DFT results

At the mBEEF level, neutral Pt on the Ag site in Pt2AgGa2 (P4/mbm) (30-atom supercell) shows a D(E) averaged from about 0.4 eV below to about 0.4 eV above EF of 0.222 states/eV per atom.
According to r²SCAN, an Ag-on-Ir substitution in TiIrAu (C2/m) (site fraction 1/12) has a D(E) averaged from about 0.4 eV below to about 0.4 eV above EF of 0.511 states/eV per atom.
According to OFR2, Cu substituting for Ru in Sc3Ru3BP2 (P-62m) (16.7% Cu) has a D(E) averaged from about 0.4 eV below to about 0.4 eV above EF of 0.350 states/eV per atom.
At the optB86b-vdW level, a Ga-on-Sn substitution (site 2 of 3) in Ca2AgZn3Sn4 (C222) (site fraction 1/12) shows a D(E) averaged from about 0.4 eV below to about 0.4 eV above EF of 0.279 states/eV per atom.